Computed values

Ga1 Si1 Ti4 (space group I422)
functional: HSEsol+SOC
density of states within about 0.2 eV of the Fermi level: 0.461 states/eV per atom

As1 Au2 B1 Ba1 (space group I4mm)
functional: HSEsol
calculated band gap: 0.0 eV

Ag2 In1 (space group Cmcm)
functional: WC
density of states within about 0.2 eV of the Fermi level: 0.274 states/eV per atom

Ge1 Te1 Zr1 (space group P4/nmm)
functional: DFT-PBEsol
formation energy: -0.9 eV/atom

Cu1 Li1 Pd6 Pt4 (space group I4/mmm)
functional: vdW-DF2
density of states within about 0.4 eV of the Fermi level: 1.464 states/eV per atom
energy of mixing from Pt2Pd3Cu and Pt2Pd3Li in the P4/mmm structure: -8.728 meV/atom

ordered Ga<sub>0.5</sub>Al<sub>0.5</sub>N (space group Pmmn)
functional: DFT (r2SCAN)
longest distance from Ga to its first shell of neighbours: 2.118 Å

MnP-type nickel monosilicide (space group Pnma)
functional: SOGGA
density of states within about 0.2 eV of the Fermi level: 0.255 states/eV per atom

Cs2 Hg1 Se4 Si1 (space group I-4), on the lattice of Cs2HgGeSe4
functional: hybrid DFT (HSE06)
calculated band gap: 2.3 eV

InO (indium monoxide) (space group I4/mmm), at 8 GPa
functional: mBEEF
volume: 17 Å³/atom

Al2 Mo1 Pt1 (space group P4/mmm), -2% biaxial strain in the (001) plane
functional: hybrid DFT (HSE06)
volume: 14 Å³/atom

C2 Li1 O2 (space group C2/m), -1% biaxial strain in the (010) plane
functional: DFT-PBEsol
lowest optical phonon at the zone centre (negative if imaginary): 85.43 cm⁻¹

ordered Mo<sub>0.75</sub>W<sub>0.25</sub>SSe (space group P1)
functional: r2SCAN+rVV10
volume: 19 Å³/atom

TaRuIrAl (space group Pmmm)
functional: PET-OMat-S (machine-learned potential)
lowest optical phonon at the zone centre (negative if imaginary): 86.25 cm⁻¹

Bi1 Ni5 Te2 (space group I4/mmm)
functional: hybrid DFT (HSE06)
remark: doubtful: it includes the strain energy of another functional's geometry
formation energy: -0.1 eV/atom

FePdPt2 (space group P4/mmm), +1.5% uniaxial strain along [110]
functional: LDA+SOC
density of states within about 0.2 eV of the Fermi level: 1.211 states/eV per atom
largest spin moment on one atom: 3.069 μB
largest orbital moment on one atom, in size: 0.088 μB

ordered Hf<sub>0.5</sub>Zr<sub>1.5</sub>P (space group I4mm)
functional: DFT (r2SCAN)
density: 7.784 g/cm³
mean distance to the nearest neighbour: 2.696 Å
lattice constant a: 3.855 Å
lattice constant c: 14.76 Å
mean distance from the Zr site to its first shell of neighbours: 2.768 Å

Co2 Mo1 Ti3 (space group P4/mmm)
functional: optB88-vdW
volume: 14 Å³/atom

Li3VSe2Te2 (space group Cmm2)
functional: DFT (r2SCAN)
remark: doubtful
hole mass (harmonic mean over directions): 1.135 m_e

ordered AlP<sub>0.2</sub>As<sub>0.2</sub>Sb<sub>0.6</sub> (space group Imm2), at 3 GPa
functional: DFT (r2SCAN)
longest distance from As to its first shell of neighbours: 2.466 Å
change in volume: -4.151 %

Ba1 In1 O8 Rh3 Sr1 (space group R3m)
functional: MS2
remark: doubtful: it includes the strain energy of another functional's geometry
energy of mixing from Sr2InRh3O8 and Ba2InRh3O8 in the R3m structure: 9.084 meV/atom

ordered In<sub>0.2</sub>Al<sub>0.8</sub>P<sub>0.6</sub>As<sub>0.4</sub> (space group I-4m2)
functional: mBEEF
mean electron effective mass: 0.41 m_e

Pb1 Se2 Te2 Zn3 (space group Cm)
functional: DFT-PBEsol
calculated band gap: 0.0 eV

Hg2 Mg1 Te6 Zn3 (space group P3m1), -3.6% uniaxial strain along [0001], other dimensions held
functional: DFT (r2SCAN)
lowest optical phonon at the zone centre (negative if imaginary): 14.29 cm⁻¹

ordered W<sub>1.5</sub>Mo<sub>0.5</sub>AlC (space group P3m1), on the lattice of Nb3MoAl2C2
functional: TM
density of states within about 0.2 eV of the Fermi level: 0.674 states/eV per atom